Simulation summary

crystal & symmetry & case & functional & remark & result \\
\hline
clausthalite (PbSe) & - & F_i & r2SCAN+rVV10 with HSE06 band edges + a hydrogenic model with r2SCAN's band mass & a lower state may be missing; spin-orbit coupling matters here, and is left out; this method missed its lab check & ε(0/-) − E_v 0.00 eV; E_c − ε(0/-) 0.72 eV \\
amorphous indium gallium zinc oxide with an atomic ratio of In:Ga:Zn = 1:1:2 & - & O atom (bonded to 1 In, 1 Ga and 1 Zn at 1.80 to 2.10 Å) (the lower in coupling of 2 such), sample 8, generated by quenching, no defect introduced & r2SCAN with semicore states & such values missed their lab check; a learned potential made the glass & ¹⁷O C_Q 4.44 MHz \\
the reaction H2O* + O* → 2 OH* on Si/Ti-terminated Ti5Si3(0001) & - & - & RPBE//rev-vdW-DF2 & the program warned about an electronic state; an adsorbed atom has sunk below the surface; the barrier may be too low, as DFT didn't follow the whole path & E_TS − E_IS, with the reactants adsorbed separately as the initial state 0.63 eV \\
CMo2 & Pbcn & fluorine trapped by the molybdenum vacancy, F coordination: 3 Mo + 1 C, incl. E_f(V_Mo) vs. elemental Mo, F source: HF, H2 released & r2SCAN+rVV10 on rescaled r2SCAN geometries & not checked against measurements & dissolution energy neglecting zero-point vibrations 3.37 eV; solution energy with zero-point vibrational energy (ZPVE) evaluated at the r2SCAN level 3.31 eV \\
θ-Al2O3 & - & V_O, at the O site with 3 Al neighbors (average distance 1.79 Å), spin moment 0 μB in the 0 charge state and 1 μB in the -1 charge state & HISS + one-dimensional multiphonon theory with HSE06 coupling & such values missed their lab check badly, and real capture can be far faster & σ_n(T = 300 K) for direct multiphonon capture of an electron at a defect of charge 0 4.9e-16 cm² \\
an O vacancy with added H near the interface of amorphous SiO2 on amorphous InGaZnO4 & - & 1.5 Å into the amorphous SiO2 from interface 2 & r2SCAN & one site in one model; includes a wider rearrangement of the stack; an unsure charge correction; the passivant doesn't stay bonded at the defect; binding against interstitial H probably comes from the glass's unlike sites, not an attraction; not checked against measurements & energy to release H to an interstitial site 4.1 Å into amorphous SiO2, Fermi level at mid-gap of amorphous InGaZnO4 0.97 eV \\
B1 MgO & - & S_i, most stable configuration on the diffusion path & r2SCAN & a rival form or path lies close; not checked against measurements & defect relaxation volume in charge state +2 at E_F = E_VBM 30.1 Å³; trace of the relaxation volume tensor for q = +2, E_F at the CBM 49.7 Å³ \\
amorphous In-Ga-Zn oxide (In:Ga:Zn = 1:3:6) & - & Zn atom (bonded to 4 O and 1 H; to 4 O without the defect; 2.00 Å from the defect) at interstitial H (charge -1; as H on metal; nearest metals Zn at 1.7 Å, Zn at 1.9 Å, Zn at 2.0 Å, Zn at 3.1 Å and Zn at 3.4 Å) & HSE06 on r2SCAN geometries & such values missed their lab check; a learned potential made the glass; usually not the lowest form at this charge; includes a lasting rearrangement of the glass & ⁶⁷Zn quadrupole coupling constant (C_Q) -26.6 MHz \\
inverse spinel O4SnZn2 & P4_122 & Ti_i & HSE06 & a lower state may be missing; the guest may have taken a host atom's site; this method missed its lab check on levels & photoluminescence linewidth at 300 K for recombination of a valence-band hole with the defect in charge state +3 0.67 eV \\
amorphous Ga-Zn-O with Ga:Zn = 2:1 & - & O atom (of a hydroxyl; neighbours Ga at 1.92 Å (which has 4 O), Ga at 1.94 Å (5 O); H at 0.990 Å; 0.99 Å from the defect) at interstitial H (charge +1; as a hydroxyl; nearest metals Ga at 2.4 Å, Ga at 2.4 Å, Ga at 2.6 Å, Ga at 2.9 Å and Ga at 2.9 Å), 1 eV smearing, energy calibration from the experimental ZnO peak position & LAK with a full core hole on r2SCAN geometries & not checked against measurements; a learned potential made the glass; includes a lasting rearrangement of the glass & peak photoabsorption cross section in the single-peaked O K-edge spectrum 1.49 Mb \\
LiF(100) surface & - & ligand transfer F* + Ga(CH3)3 → CH3* + GaF(CH3)2, which hands CH3 to a top Li atom (originally bonded to 5 F), lateral cell area of 1.18 nm² & HSE06-D3(BJ)//r2SCAN+rVV10 & not checked against measurements & E_ads before reaction (negative = bound) -0.95 eV \\
borophosphosilicate glass with three B and two P to 14 Si (modelled as Si28B6P4O75) & - & reaction Si-O + HCl → Si-Cl + H-O of one molecule with one Si-O bond, at one 1.61 Å bond picked for a low transition state, with the attacked Si bonded to 4 O, and the leaving O to 2 Si at an angle of 140° to the bond & r2SCAN+rVV10 & this method missed its lab check on reaction energies; the glass is a bond-switching model; the attacked bond doesn't fully break & reaction energy relative to the gas-phase molecule and the pristine glass (negative = exothermic) 0.52 eV \\
amorphous In-Ga oxide (In:Ga = 1:2) & - & O atom (neighbours Ga at 1.79 Å (which has 4 O), Ga at 1.83 Å (4 O), In at 2.08 Å (5 O)), defect-free, quenched sample 7, 1 eV broadening, energy scale calibrated to ZnO's measured peak & LAK with a full core hole on r2SCAN geometries & not checked against measurements; a learned potential made the glass & maximum cross-section σ_max of the 1st of 3 O K-edge absorption peaks 1.14 Mb; σ_peak (O K-edge, 2nd of 3 peaks) 0.87 Mb; photoabsorption cross-section σ at the 3rd of 3 O K-edge peaks 0.41 Mb \\
zinc blende AsGa & F-43m & Sn_Ga-V_Ga, lowest-energy structure taken separately for each charge & HSE06 & - & change in defect formation energy at -1.5% volumetric strain under hydrostatic deformation, charge state -2, Fermi level at the VBM -48 meV; change in defect formation energy at +1.5% volumetric strain under hydrostatic deformation, charge state -2, Fermi level at the VBM 32 meV; formation energy shift for q = -2 at E_F = E_V under -2% in-plane biaxial strain on (001), energetically preferred orientation -274 meV; formation energy shift for q = -2 at E_F = E_V under +2% in-plane biaxial strain on (001), energetically preferred orientation -260 meV; formation enthalpy change of the defect in charge state -2 with uniaxial loading along [110] to -1% strain, preferred orientation, Fermi energy at the valence-band edge -143 meV; formation enthalpy change of the defect in charge state -2 with uniaxial loading along [110] to +1% strain, preferred orientation, Fermi energy at the valence-band edge -63 meV \\
polar orthorhombic (Pca21) HfO2 with La on 6.25% of the cation sites and V on 6.25% of the cation sites & - & stress-free, one quasi-random Hf28La2V2O64 cell & HSE06 & not checked against measurements & computed band gap E_g (counting any defect levels) 3.47 eV \\
gas-phase dissociative electron attachment e⁻ + ZnEt2(AsH3) → ZnEt(AsH3) + C2H5⁻ & - & - & CCSD(T)//ωB97X-D3(BJ) & not checked against measurements & E_th (thermochemical, 0 K) 3.19 eV \\
a free-standing (10-10) film of 13 cation layers cut from α (corundum, R-3c) Ga2O3 & - & indexed on a 5.0 × 5.0 × 13.4 Å cell, bare & r2SCAN+rVV10 & not checked against measurements & effective coordination number (ECoN) of cation layer 1, counted from the surface (average of the two surfaces) 3.8; effective coordination number (ECoN) of cation layer 2, counted from the surface (average of the two surfaces) 5.4; effective coordination number (ECoN) of cation layer 3, counted from the surface (average of the two surfaces) 5.6; effective coordination number (ECoN) of cation layer 4, counted from the surface (average of the two surfaces) 5.6; effective coordination number (ECoN) of cation layer 5, counted from the surface (average of the two surfaces) 5.8; effective coordination number (ECoN) of cation layer 6, counted from the surface (average of the two surfaces) 5.7 \\
amorphous In-Zn-O with In:Zn = 1:3 & - & Zn atom (bonded to 4 O; 2.94 Å from the defect) at an O vacancy (charge +2; the missing O was bonded to 4 Zn; nearest metals Zn at 1.9 Å, Zn at 2.1 Å, Zn at 2.4 Å, Zn at 2.9 Å and Zn at 2.9 Å) & r2SCAN & not checked against measurements; a learned potential made the glass; without the cell's charged background, about 0.2 eV higher per unit of positive charge; with the core hole its sign may differ & Zn 1s binding energy shift in the initial-state approximation, relative to the Zn mean in the pristine film 0.23 eV; initial-state Zn 1s core-level shift (CLS) from the same atom's binding energy in the pristine structure 0.09 eV \\
alpha-quartz O2Si & P3_221 & Hf_Si-K_i, charge +1, atom: O with 1 Si at 1.62 Å, 1 Hf at 1.97 Å and 1 K at 2.58 Å, 2.0 Å from the defect & HSE06 ΔSCF on r2SCAN geometries & such values missed their lab check & O 1s BE shift vs. pristine crystal 0.10 eV \\
baddeleyite-type HfO2 & - & Ba_Hf-S_O, charge -1, spin 1/2, on the O site with 3 Hf at a mean 2.08 Å, about C1 symmetry, nucleus: Hf with 6 O at 2.00 to 2.22 Å and 1 S at 2.51 Å, 2.51 Å from the atom with the most spin & PBEsol on HSE06 geometries & this charge is never the stable one; the isotropic part lacks core polarization & isotropic hyperfine coupling constant of ¹⁷⁷Hf -6.84 MHz; ¹⁷⁷Hf dipolar HFC A_dip (A∥ = A_iso + 2A_dip) 0.81 MHz \\
2H-stacked MoTe2 (P63/mmc) in which oxygen substitutes for 1% of the tellurium atoms (impurity density 2.6×10²⁰ cm⁻³) & - & layered bulk, neutral dopants in a periodic supercell, undoped r2SCAN+rVV10 lattice parameters, without SOC & r2SCAN on r2SCAN+rVV10 geometries & not checked against measurements & ΔE_VBM (doped minus undoped, host cores aligned) 0.034 eV; Bloch spectral weight of the VB edge 95 %; O character of the VBM 1.0 %; E_C(doped) − E_C(undoped) with the host cores aligned 0.021 eV; Bloch character retained by the conduction band edge 96 %; O-projected weight of the conduction-band edge 0.2 % \\
reaction HCOOH* → HCOO* + H* on Ru(0001) precovered with 1.3 DMBD per nm² & - & 1.59 nm² cell, dmbd: 2,3-dimethylbutadiene & rev-vdW-DF2 & - & O-H separation at the saddle point for the dissociating bond 1.38 Å; imaginary frequency of the transition state (magnitude, rigid slab) 989 cm⁻¹; net Bader charge of the adsorbate at the transition state -0.44 e; zero-point energy correction to the forward activation energy -0.18 eV \\
shorted capacitor of (0001)-oriented wurtzite-type GaN with (001)-oriented, RuO2-terminated SrRuO3 electrodes & - & d = 8 cation planes, cubic perovskite SrRuO3 strained onto the film lattice, single-domain state & r2SCAN+rVV10 & not checked against measurements & algebraically smaller principal strain of the electrode made commensurate with the film (compression negative) -0.6 %; higher principal epitaxial strain of the electrode on the film (tensile positive) 3.3 % \\
oxygen dangling bond (two hafnium neighbors) with added hydrogen close to the interface of amorphous HfO2 on single-layer WS2 & - & d_int = 1.5 Å (in a-HfO2, from interface #2) & HSE06+D3(BJ) & one site in one model; a lower structure may be missing; not checked against measurements & energy released on binding a free H atom, with the defect in charge state 0 both before and after 5.10 eV; H binding energy vs. the free atom, positive when bound, E_F at the 1L-WS2 VBM 4.95 eV; binding energy of H relative to the free atom (positive = bound), Fermi energy at the gap centre of monolayer WS2 4.13 eV; atomic H binding energy (positive if bound), E_F at the CBM of single-layer WS2 3.09 eV \\